Simulation summary

formula  space group  method  remark  energy of mixing from Ga8P3As4Sb and Al8P3As4Sb in the Pm structure [meV/atom]
Al$_4$Ga$_4$P$_3$As$_4$Sb  Pm, no. 6  LAK  doubtful: it includes the strain energy of another functional's geometry  2.130